DFT results

According to DFT-r2SCAN, tetragonal Ta4Rh (space group No. 87) (remark: without LO-TO splitting) has a top zone-centre optical mode of 193 1/cm.
According to DFT (LDA), orthorhombic CuPtSn8 (space group No. 21) has a mean atomic volume of 23 Å^3/atom.
According to r²SCAN+rVV10, ZrNiCuAl (space group P63mc) has a formation energy from the elements of -0.5 eV per atom.
According to DFT (LDA), orthorhombic ordered Ba0.5Sr0.5Si2 (space group No. 20) has a formation energy from the elements of -0.4 eV per atom.
According to r²SCAN+D3(BJ), monoclinic ordered AuBr1.5Cl0.5 (space group No. 6) (remark: without LO-TO splitting) has a top zone-centre optical mode of 235 1/cm.
At the DFT-r2SCAN level, rhombohedral NaLi2BiBr6 (space group No. 148) (ε_biax = +1.5% in the (0001) plane) shows a length of lattice vector a of 7.085 Å, a lattice parameter c of 20.54 Å, a mass per unit volume of 4.047 g/cc, an average nearest-neighbor distance ⟨d_NN⟩ of 2.753 Å, a smallest first-neighbour distance of sodium of 2.974 Å and a maximum first-shell bond length around sodium of 2.974 Å.
At the vdW-DF3-opt1 level, orthorhombic MgIn2 (space group No. 65) shows a formation energy from the elements of -0.1 eV per atom.
According to DFT-HSE06, orthorhombic YPd (space group No. 63) (uniaxial [010] strain of +1.2%) has a mean atomic volume of 23 Å^3/atom.
At the DFT (LDA) level, cubic Ir2Si (space group No. 225) shows a stiffness matrix element C44 of 46.94 GPa, a Poisson's ratio ν_H in the Hill approximation of 0.377, a polycrystalline P-wave velocity of 4.960 km/s, a shear sound speed (polycrystalline) of 2.203 km/s and a θ_D from elastic constants of 304.5 K.
At the MACE-MPA-0 (machine-learned potential) level, rhombohedral Al3B2P3As2 (space group No. 160) (ε_biax = +1.5% in the (0001) plane) shows an E(ε) − E(0) of 4.835 meV per atom and an average of the two in-plane principal stresses (tension taken as positive) of 2.808 GPa.
At the DFT-PBEsol level, orthorhombic Ba2SrY (space group No. 65) (remark: without LO-TO splitting) shows a top zone-centre optical mode of 105 1/cm.
According to DFT-PBEsol, V6Nb (space group R-3) has a bulk modulus K of 191 GPa.
According to DFT-r2SCAN, PdPtAgGa (space group I4/mmm) (+2% biaxial strain in the (001) plane) has a mean atomic volume of 15 Å^3/atom.
At the DFT-HSE06 level, tetragonal Rh2ZnGe (space group No. 123) shows a formation energy from the elements of -0.7 eV per atom.
According to DFT-PBEsol, hexagonal ScZrNi4Ga2 (space group No. 187) (remark: without LO-TO splitting) has a top zone-centre optical mode of 257 1/cm.
According to DFT-HSE06, monoclinic WTiSiGe3 (space group No. 8) has a calculated VBM–CBM gap of 0.0 eV.